DFT results

Formula; Functional; Remark; Result
reaction MoH2(Cp)* → MoH(Cp)* + H* on Mo(321); rev-vdW-DF2; "this method missed its lab check; the barrier may be far too high, as the path may not begin at the reactant's lowest pose"; activation barrier relative to the adsorbed reactant 0.41 eV
bond scission of adsorbed CH3C(C)O that gives CH2C(C)O* and H* on ruthenium (10-15); rev-vdW-DF2; this method missed its lab check; activation barrier relative to the adsorbed reactant 0.33 eV
the reaction CH3CCH* → CH2CCH* + H* on Al-terminated θ-CuAl2(001); RPBE//rev-vdW-DF2; -; "activation barrier relative to the adsorbed reactant 1.25 eV; E_a,app (from the gas-phase reactant) -0.33 eV"
CH2NH2* → CH2* + NH2* on N/Ti-terminated TiN(100); rev-vdW-DF2; this method missed its lab check; activation barrier relative to the adsorbed reactant 1.54 eV